formula & symmetry & theory & result \\
\hline
VMo5Cr4 & #123 & r²SCAN & elastic constant (C11) 442 GPa; elastic constant (C12) 128 GPa; elastic constant (C13) 130 GPa; elastic constant (C33) 447 GPa; elastic constant (C44) 82.3 GPa; elastic constant (C66) 85.9 GPa \\
Ba2CaLaS4 & P2/m & r2SCAN+rVV10 & elastic constant (C11) 98.3 GPa; elastic constant (C12) 31.4 GPa; elastic constant (C13) 44.0 GPa; elastic constant (C22) 101 GPa; elastic constant (C23) 44.8 GPa; elastic constant (C33) 96.4 GPa \\
Ca2HfSnO6 & P21/c & r²SCAN & elastic constant (C44) 101 GPa; elastic constant (C55) 86.6 GPa; elastic constant (C66) 101 GPa; elastic constant (C15) 1.3 GPa; elastic constant (C25) 1.2 GPa; elastic constant (C35) -0.8 GPa \\
hexagonal Rb2GeF6 & #186 & r²SCAN & elastic constant (C11) 44.5 GPa; elastic constant (C12) 18.4 GPa; elastic constant (C13) 16.7 GPa; elastic constant (C33) 37.4 GPa; elastic constant (C44) 12.0 GPa \\
La2SnF8 & C2/m & r²SCAN & elastic constant (C11) 95.0 GPa; elastic constant (C12) 65.5 GPa; elastic constant (C13) 39.9 GPa; elastic constant (C22) 181 GPa; elastic constant (C23) 91.3 GPa; elastic constant (C33) 122 GPa \\
BaVN2 & #64 & r²SCAN & elastic constant (C44) 32.2 GPa; elastic constant (C55) 22.2 GPa; elastic constant (C66) 17.7 GPa \\
Pd8SiSb2 & C2/m & r²SCAN & elastic constant (C11) 193 GPa; elastic constant (C12) 114 GPa; elastic constant (C13) 123 GPa; elastic constant (C22) 228 GPa; elastic constant (C23) 163 GPa; elastic constant (C33) 175 GPa \\
PdRhSe4 & #10 & r2SCAN+rVV10 & elastic constant (C46) -4.3 GPa \\
Ba3Mg7Sn4 & #12 & r²SCAN & elastic constant (C11) 81.5 GPa; elastic constant (C12) 17.8 GPa; elastic constant (C13) 10.1 GPa; elastic constant (C22) 79.5 GPa; elastic constant (C23) 30.0 GPa; elastic constant (C33) 58.4 GPa \\
BaAgSn & #44 & r²SCAN & elastic constant (C11) 88.8 GPa; elastic constant (C12) 23.0 GPa; elastic constant (C13) 27.7 GPa; elastic constant (C22) 57.6 GPa; elastic constant (C23) 27.4 GPa; elastic constant (C33) 68.5 GPa \\
BaPd & Cmcm & r²SCAN & elastic constant (C11) 55.2 GPa; elastic constant (C12) 23.9 GPa; elastic constant (C13) 24.6 GPa; elastic constant (C22) 44.0 GPa; elastic constant (C23) 28.2 GPa; elastic constant (C33) 51.3 GPa \\
Magnéli phase Ti5O9 & - & r2SCAN+U & elastic constant (C44) 78.2 GPa; elastic constant (C55) 99.5 GPa; elastic constant (C66) 91.8 GPa; elastic constant (C14) 9.4 GPa; elastic constant (C15) 11.1 GPa; elastic constant (C16) -22.8 GPa \\
Rb3KAu2As2 & Pm & r2SCAN+rVV10 & elastic constant (C46) 5.6 GPa \\
ZnAu2O4 & #141 & r²SCAN & elastic constant (C11) 246 GPa; elastic constant (C12) 112 GPa; elastic constant (C13) 60.4 GPa; elastic constant (C33) 59.2 GPa; elastic constant (C44) 16.2 GPa; elastic constant (C66) 33.5 GPa \\
Zn3In2O6 & P1 & r²SCAN & elastic constant (C44) 46.3 GPa; elastic constant (C55) 44.7 GPa; elastic constant (C66) 45.1 GPa; elastic constant (C14) -0.1 GPa; elastic constant (C15) 5.6 GPa; elastic constant (C16) 0.1 GPa \\
BaLa4Cr4TiO15 & #65 & r2SCAN+U & elastic constant (C44) 104 GPa; elastic constant (C55) 108 GPa; elastic constant (C66) 124 GPa \\
BaSr2MnS4 & #63 & r2SCAN+rVV10 & elastic constant (C11) 96.9 GPa; elastic constant (C12) 38.0 GPa; elastic constant (C13) 25.2 GPa; elastic constant (C22) 81.1 GPa; elastic constant (C23) 32.0 GPa; elastic constant (C33) 83.7 GPa \\
NiCo3(PO4)4 & #6 & r2SCAN+U & elastic constant (C11) 140 GPa; elastic constant (C12) 6.3 GPa; elastic constant (C13) 63.7 GPa; elastic constant (C22) 144 GPa; elastic constant (C23) 3.4 GPa; elastic constant (C33) 172 GPa \\
Rb2Ce2S5 & #64 & r2SCAN+rVV10 & elastic constant (C44) 34.6 GPa; elastic constant (C55) 15.6 GPa; elastic constant (C66) 10.8 GPa \\
C14H26N4 & #2 & r2SCAN+rVV10 & elastic constant (C44) 5.4 GPa; elastic constant (C55) 5.7 GPa; elastic constant (C66) 5.3 GPa; elastic constant (C14) -2.0 GPa; elastic constant (C15) -0.4 GPa; elastic constant (C16) 0.4 GPa \\
CaLa6Mg2 & #12 & r²SCAN & elastic constant (C11) 43.5 GPa; elastic constant (C12) 18.1 GPa; elastic constant (C13) 17.5 GPa; elastic constant (C22) 45.2 GPa; elastic constant (C23) 17.9 GPa; elastic constant (C33) 42.4 GPa \\
Nb4InC2Se & P-6m2 & r²SCAN & elastic constant (C11) 288 GPa; elastic constant (C12) 78.8 GPa; elastic constant (C13) 136 GPa; elastic constant (C33) 289 GPa; elastic constant (C44) 113 GPa \\
FeCo3P4 & #6 & r²SCAN & elastic constant (C11) 395 GPa; elastic constant (C12) 155 GPa; elastic constant (C13) 105 GPa; elastic constant (C22) 320 GPa; elastic constant (C23) 148 GPa; elastic constant (C33) 369 GPa \\
Ti3SiN4 & Pm-3m & r²SCAN & elastic constant (C11) 488 GPa; elastic constant (C12) 128 GPa; elastic constant (C44) 98.9 GPa \\
InAlF6 & #12 & r2SCAN+rVV10 & elastic constant (C11) 222 GPa; elastic constant (C12) 8.4 GPa; elastic constant (C13) 125 GPa; elastic constant (C22) 50.8 GPa; elastic constant (C23) 5.8 GPa; elastic constant (C33) 189 GPa \\
RbAl(NH2)4 & P4/n & r2SCAN+rVV10 & elastic constant (C16) 4.9 GPa \\
PdSe2S2 & #2 & r²SCAN & elastic constant (C11) 76.6 GPa; elastic constant (C12) 24.8 GPa; elastic constant (C13) 24.4 GPa; elastic constant (C22) 63.0 GPa; elastic constant (C23) 26.2 GPa; elastic constant (C33) 86.9 GPa \\
Ti2TaPt3 & #74 & r²SCAN & elastic constant (C44) 130 GPa; elastic constant (C55) 162 GPa; elastic constant (C66) 128 GPa \\
ScZr2Co3 & P-3m1 & r²SCAN & elastic constant (C11) 222 GPa; elastic constant (C12) 78.0 GPa; elastic constant (C13) 80.5 GPa; elastic constant (C33) 219 GPa; elastic constant (C44) 74.4 GPa; elastic constant (C14) -4.5 GPa \\
Ni3Ge2 & Pmma & r²SCAN & elastic constant (C11) 310 GPa; elastic constant (C12) 109 GPa; elastic constant (C13) 115 GPa; elastic constant (C22) 308 GPa; elastic constant (C23) 129 GPa; elastic constant (C33) 262 GPa \\
C7H8N4S & #4 & r2SCAN+rVV10 & elastic constant (C44) 8.5 GPa; elastic constant (C55) 7.5 GPa; elastic constant (C66) 11.8 GPa; elastic constant (C15) 0.8 GPa; elastic constant (C25) -0.9 GPa; elastic constant (C35) 4.6 GPa \\
Nb2V3Cr & #166 & r²SCAN & elastic constant (C11) 298 GPa; elastic constant (C12) 150 GPa; elastic constant (C13) 170 GPa; elastic constant (C33) 300 GPa; elastic constant (C44) 63.4 GPa; elastic constant (C14) 9.2 GPa \\